Calculated properties

WC run on MnCo2Ni2 (C2/m) finished: net moment = 1.1 μB per atom
HSE06 run on TaVGa2 (Amm2), +0.8% biaxial strain in the (001) plane (remark: without LO-TO splitting) finished: top optical phonon = 309 cm⁻¹
N12 run on tetragonal ordered Ga₀.₅Al₀.₅N (P4/mmm, #123), uniaxial strain ε = +1.5% along [100] finished: energy relative to the unstrained cell = 2.751 meV/atom, uniaxial stress, positive in tension = 6.797 GPa
PET-MAD-S 1.6 (machine-learned potential) run on ScPt3Al2 (P4/mmm) (remark: without LO-TO splitting) finished: top optical phonon = 324 cm⁻¹
N12 run on tetragonal ordered CaSe₀.₅Te₀.₅ (P4/mmm, #123) finished: volume = 28 Å³ per atom
PBEsol run on tetragonal NaCuC₂ (sodium copper carbide) (P4/mmm, #123), uniaxial strain ε = -0.5% along [100] (remark: doubtful) finished: mean electronic relative permittivity = 4.904, long-wavelength refractive index (mean over directions) = 2.215
HSE06 run on LaRhNiP2 (I-4m2) finished: density of states within about 0.2 eV of the Fermi level = 0.455 states/eV per atom, shear modulus (Hill average) = 69.58 GPa, Young's modulus (Hill average) = 180.0 GPa, elastic constant C11 = 237.4 GPa, elastic constant C12 = 91.90 GPa, elastic constant C13 = 105.5 GPa
PBEsol run on Zn3Ir (I4/mmm) finished: lowest optical phonon at the zone centre (negative if imaginary) = 97.75 cm⁻¹